Calculated properties

* TiTaMg2 (P4/mmm): DFT-PBEsol magnetic moment 0.21 μB/atom
* Y<sub>2</sub>NiMg (P4/mmm): DFT-PBEsol density 4.768 g/cm³, mean distance to the nearest neighbour 3.000 Å, lattice constant a 3.410 Å, lattice constant c 7.811 Å, mean distance from the Mg site to its 14 nearest neighbours 3.445 Å
* SrAg<sub>3</sub>Ga<sub>2</sub> (P6/mmm): DFT-PBEsol resistivity times mean free path, ρλ (along c) 10.95 10⁻¹⁶ Ω m²
* AlAsSiSe (P3m1): DFT (LDA) (remark: without LO-TO splitting) highest zone-center phonon 493 cm-1
* LaPt2Sn (R-3m): BLYP+SOC (remark: doubtful) mean Fermi velocity 5.995 10⁵ m/s
* SnO<sub>2</sub> (C2/m): SCAN (remark: doubtful: it includes the strain energy of another functional's geometry) formation energy -1.87 eV/atom [experimental value: SnO2 (rutile, P42/mnm): formation enthalpy -138.8 kcal/mol]
* Zr<sub>3</sub>Ir<sub>2</sub>PdAl<sub>3</sub> (P-62m): hybrid DFT (HSE06) density of states within about 0.2 eV of the Fermi level 0.375 states/eV per atom
* Cs<sub>2</sub>LiScCl<sub>6</sub> (Fm-3m), P = 1 GPa: rev-vdW-DF2 calculated band gap 3.73 eV